First-principles data

Ca<sub>4</sub>Se<sub>3</sub> (calcium selenide) in #166, +1.5% biaxial strain in (11-20), no Poisson relaxation by r2SCAN meta-GGA → mean distance to the nearest neighbour 2.977 Å, shortest distance from Se to its first shell of neighbours 2.974 Å, longest distance from Se to its first shell of neighbours 3.002 Å
Ac<sub>2</sub>SeTeF<sub>2</sub> in #164 by SevenNet-l3i5 (machine-learned potential) → lowest optical phonon at the zone centre (negative if imaginary) 49.22 cm⁻¹
SnSrCs<sub>2</sub>GeTe<sub>4</sub> in #8 by r2SCAN meta-GGA → mean distance from the Te site to its first shell of neighbours 2.945 Å
silver(II) sulphate (AgSO<sub>4</sub>) in #82 by r2SCAN meta-GGA → energy of formation -1.02 eV per atom
Ir<sub>12</sub>Co<sub>2</sub>Ni intermetallic in #87, +1.6% (001) biaxial strain by GGA-PBEsol → density of states within about 0.4 eV of the Fermi level 1.166 states/eV per atom, spin polarisation near the Fermi level -2.04 %, largest spin moment on one atom 1.189 μB, energy relative to the unstrained cell 11.78 meV/atom, mean in-plane stress, positive in tension 8.517 GPa
GaSnBi intermetallic in #107 by GGA-PBEsol → volume 24.9 Å³ per atom
HgLi<sub>2</sub>SiSe<sub>4</sub> in #121 by MACE-MPA-0 (machine-learned potential) → shear modulus (Hill average) 14.94 GPa, Young's modulus (Hill average) 38.65 GPa, elastic constant C11 46.44 GPa, elastic constant C12 29.14 GPa, elastic constant C13 21.88 GPa, elastic constant C33 43.19 GPa
In2AlSe4 in I-4, -0.75% biaxial strain in the (001) plane by PET-OMat-S (machine-learned potential) → energy relative to the unstrained cell 0.274 meV/atom, mean in-plane stress, positive in tension -0.202 GPa